GaAlRu4La4 in C2 by GGA-PBEsol → atomic volume 21 Å³ per atom
Au2V4CN in P-3m1, (10-10) surface plane, 10.1 Å thick by PET-OMat-S (machine-learned potential) → E_surf 2.2 J m-2
Al2Ga2Mn3 in C2/m, (100) surface plane, 8.1 Å thick by r²SCAN → density of states within about 0.2 eV of the Fermi energy 0.581 states/eV per atom, spin polarization near the Fermi level -31.72 %, largest local magnetic moment (spin contribution) 3.734 μ_B
MoReS2Te2 in P3m1, Nb substituting for Re (site 1 of 2), 1 in 6 by v2-sregTM → density of states within about 0.4 eV of the Fermi energy 0.405 states/eV per atom
Sb4Se3 in R-3m, neutral O interstitial, 28-atom cell by HSE06+D3(BJ) → calculated energy gap between occupied and unoccupied states 0.018 eV
CdCu2Ca5 in Fmmm, Li atom occupying a Cd lattice site, site fraction 1/4 by r²SCAN → substitution energy E_sub 1.0 eV
Cs2K2HgSb2 in R-3m, (11-20) surface, 9.1 Å film by r²SCAN → ionization potential 2.9 eV
BiY2Te in R-3m, (11-20) surface plane, 10.9 Å thick by r²SCAN → E_surf 0.9 J m-2
RhPt3In in Cmcm, (001) surface, 3.9 Å film by HSE12 → calculated energy band gap 0.0 eV
NiPd2Co in P-6m2, Au atom occupying a Ni lattice site, site fraction 1/9 by r²SCAN → a 2.683 Å, length of lattice vector c 8.562 Å, mean dopant-site bond length (CN = 12) 2.750 Å, relative change in mean atomic volume 1.459 %
InPd2Ti in P63/mmc, (10-10) surface plane, 11.4 Å thick by r2SCAN+SOC (remark: doubtful: it includes the strain energy of another functional's geometry) → E_surf 1.7 J m-2
GaAgV in P4/nmm, Ti atom occupying a vanadium lattice site, site fraction 1/8 by r²SCAN → a 3.139 Å, length of lattice vector c 9.331 Å, mean dopant-site bond length (CN = 9) 2.650 Å, relative change in mean atomic volume 1.145 %
Ni2Mo in P6/mmm by BLYP → calculated energy band gap 0.0 eV
Sn3Si5 in P3m1, neutral Si vacancy (site 4 of 5), 32-atom cell by GGA-PBEsol (remark: doubtful) → density of states within about 0.4 eV of the Fermi energy 0.248 states/eV per atom
Pt6Rh2Ru in C2/m, neutral Ru antisite on the Rh site, calculated in a cell of 36 atoms by HSE06 → density of states within about 0.4 eV of the Fermi energy 1.015 states/eV per atom
Hf2Ta4SiGe3 in Amm2 by PET-MAD-S 1.6 (machine-learned potential) → atomic volume 17 Å³ per atom
IrRuSc2, (110)-oriented film, thickness ≈ 9 Å, Pt substituted for the outermost Ir by GGA-PBEsol → density of states within about 0.2 eV of the Fermi energy 0.676 states/eV per atom
Ni5Ti, (010)-oriented film, thickness ≈ 10 Å, Cu substituted for the outermost Ni by BEEF-vdW → density of states within about 0.2 eV of the Fermi energy 0.836 states/eV per atom
Ba3SrIn4P4 in I4mm by SCAN+rVV10 → density of states within about 0.4 eV of the Fermi energy 0.290 states/eV per atom
CdCa2I6 in P-31m, 2D sheet, 4L by rVV10 → hole conductivity effective mass (directional harmonic mean) 3.627 mₑ
In8Au in I4/mmm by PET-MAD-S 1.6 (machine-learned potential) (remark: without LO-TO splitting) → highest optical phonon frequency at Γ 112 cm^-1
AgCuAl4 in P3m1, (11-20) surface, 4.2 Å film by HSE06 (remark: doubtful: the cells may differ in a second way, such as a distortion that only some of them made, so their differences needn't come from the stated change) → density of states within about 0.2 eV of the Fermi energy 0.397 states/eV per atom
Mo2W2SSe7 in P3m1, neutral Mo-site vacancy (next to 6 Se), 36-atom supercell, elemental reference states by MACE-MPA-0+D3(BJ) (machine-learned potential) → defect formation enthalpy ΔHf 3.7 eV
Bi4Sb2SeTe8 in P3m1 by r2SCAN+D3(BJ) → a 4.330 Å, length of lattice vector c 30.92 Å